Computed values

At the PET-OMAD-S (machine-learned potential) level, Mg3AuN (Pm-3m) shows a shear modulus (Hill average) of 48.97 GPa, a Young's modulus (Hill average) of 123.5 GPa, an elastic constant C11 of 146.2 GPa, an elastic constant C12 of 55.95 GPa, an elastic constant C44 of 51.71 GPa and a Poisson's ratio (Hill average) of 0.261.
At the rVV10 level, BiSbTe5 (Cm) shows a shear modulus (Hill average) of 8.38 GPa, a Young's modulus (Hill average) of 21.69 GPa, a highest zone-centre vibration of the computed cell of 156.2 cm⁻¹, an energy of mixing from Sb2Te5 and Bi2Te5 in the C2/m structure of 1.332 meV/atom and a Poisson's ratio (Hill average) of 0.295.
At the SevenNet-l3i5 (machine-learned potential) level, Nb3W5 (C2) shows a shear modulus (Hill average) of 61.03 GPa, a Young's modulus (Hill average) of 169.5 GPa, a Poisson's ratio (Hill average) of 0.388, a longitudinal speed of sound in a polycrystal of 4.749 km/s, a transverse speed of sound in a polycrystal of 2.029 km/s and an elastic Debye temperature of 266.7 K.
According to PET-OMat-S (machine-learned potential), InAlGa2Sb3As (Pm) has a shear modulus (Hill average) of 24.25 GPa, a Young's modulus (Hill average) of 61.48 GPa, a Poisson's ratio (Hill average) of 0.267, a Vickers hardness (empirical estimate) of 3.662 GPa, a longitudinal speed of sound in a polycrystal of 3.919 km/s and a transverse speed of sound in a polycrystal of 2.208 km/s.
At the PET-OMat-S (machine-learned potential) level, NbWSnP (Imm2) shows a shear modulus (Hill average) of 62.98 GPa, a Young's modulus (Hill average) of 166.6 GPa, a Poisson's ratio (Hill average) of 0.322, a longitudinal speed of sound in a polycrystal of 4.970 km/s, a transverse speed of sound in a polycrystal of 2.545 km/s and an elastic Debye temperature of 322.6 K.
At the SevenNet-0 (machine-learned potential) level, PtAu2In (I-4m2) shows a shear modulus (Hill average) of 11.87 GPa, a Young's modulus (Hill average) of 34.68 GPa, an elastic constant C11 of 161.2 GPa, an elastic constant C12 of 139.3 GPa, an elastic constant C13 of 142.5 GPa and an elastic constant C33 of 165.9 GPa.
At the PET-OMat-S (machine-learned potential) level, Zr2Cu3Ga (R-3m) shows a shear modulus (Hill average) of 51.57 GPa, a Young's modulus (Hill average) of 134.7 GPa, an elastic constant C11 of 197.7 GPa, an elastic constant C12 of 82.60 GPa, an elastic constant C13 of 75.39 GPa and an elastic constant C33 of 180.4 GPa.
According to PET-MAD-S 1.6 (machine-learned potential), Y5ScWO12 (P1) has a shear modulus (Hill average) of 70.59 GPa, a Young's modulus (Hill average) of 182.9 GPa, a highest zone-centre vibration of the computed cell of 799.2 cm⁻¹, an energy of mixing from Sc6WO12 and Y6WO12 in the R-3 structure of 3.439 meV/atom, a Poisson's ratio (Hill average) of 0.295 and a longitudinal speed of sound in a polycrystal of 6.511 km/s.